1. Ru4AlSi3 (Im-3m): r²SCAN volume 12 Å³ per atom